DFT results

According to DFT (PBEsol), a Pb_Bi center in triclinic Pd₂BiO₄ in P1̄ (on 1 of 4 sublattice sites) has a N(E) within ~0.4 eV of E_F of 0.174 states/eV per atom.
At the DFT (r2SCAN) level, the (112̄0) surface plane of rhombohedral In₄PSb₃ in R3m (11.2 Å thick) shows a surface formation energy of 0.42 J/m2.